Formula	Symmetry	System	Method	Remark	Result
Li2KInCl6	R-3	-	DFT-PBEsol	-	ε(0) 7
tetragonal intermetallic Rh4Ni2AlIn5	I4/mmm	in the unit cell of Co4Ni2AlIn5	DFT-PBEsol	without LO-TO splitting	highest-frequency Γ mode without LO–TO splitting 309 cm-1
tetragonal Al4NP2Sb	P-4m2	under biaxial strain of +1.6% in the (110) plane, other dimensions fixed	DFT-r2SCAN	-	calculated direct band gap 0.500 eV
tetragonal molybdenum silicide Mo2Si	I4/mcm	-	r2SCAN+SOC	-	DOS within ~0.2 eV of EF 0.723 states/eV per atom
rhombohedral niobium tantalum carbide NbTa2C2	R-3m	-	DFT-PBEsol	-	resistivity–mean free path product in the basal plane 15.64 10⁻¹⁶ Ω m²; c-axis resistivity scaling figure of merit (ρ0λ) 9.465 10⁻¹⁶ Ω m²; Voigt-Reuss-Hill Poisson ratio ν_VRH 0.248; longitudinal sound velocity vl (polycrystalline) 6.330 km/s; polycrystalline transverse sound velocity 3.663 km/s; Debye temperature ΘD from the average sound velocity 520.4 K
rutile PbO2	-	+1.5% (110) biaxial strain	SG4	-	frequency of the lowest Γ-point optical mode (negative values denote imaginary frequencies) 47.50 cm-1
trigonal potassium silicide KSi	P3m1	-	HSE06+D3(BJ)	doubtful: it includes the strain energy of another functional's geometry	E_f 0.1 eV per atom
tetragonal intermetallic NbWMo2	P4/mmm	-	DFT-r2SCAN	-	volume per atom 16 Å^3/atom
monoclinic Hf2TiS4Se2	Cm	-	HSE06+D3(BJ)	-	calculated electronic band gap 0.9 eV
tetragonal silver zinc aluminum telluride AgZn2AlTe4	I-42m	-	PET-OMat-S (machine-learned potential)	without LO-TO splitting	highest-frequency Γ mode without LO–TO splitting 300 cm-1
Mn5Al2	C2/m	at 6 GPa	SCAN+rVV10	-	DOS within ~0.2 eV of EF 0.805 states/eV per atom
wolframite-type ScTaO4	-	under uniaxial strain of -2% in the [100] direction	DFT-PBEsol	-	ΔE vs. the undeformed cell 2.231 meV atom⁻¹; uniaxial stress (+ tensile, − compressive) -3.021 GPa
trigonal gallium aluminum arsenide GaAl2As3	P31m	-	PET-MAD-S 1.6 (machine-learned potential)	without LO-TO splitting	highest-frequency Γ mode without LO–TO splitting 361 cm-1
tetragonal intermetallic ZrTiPd	P4/nmm	+1.6% (001) biaxial strain	DFT-HSE06	-	frequency of the lowest Γ-point optical mode (negative values denote imaginary frequencies) 80.24 cm-1
rhombohedral scandium indium yttrium nitride Sc2InYN4	R3m	-	DFT-PBEsol	doubtful	c-axis phonon thermal conductivity κph at room temperature 5.464 W m⁻¹ K⁻¹
sphalerite ZnSe	-	under uniaxial strain of +4.5% in the [110] direction, other dimensions fixed	DFT-r2SCAN	-	mean nearest-neighbour distance 2.474 Å; shortest center-to-vertex distance in the Zn coordination polyhedron 2.474 Å; maximum distance from Zn to its first-shell neighbors 2.507 Å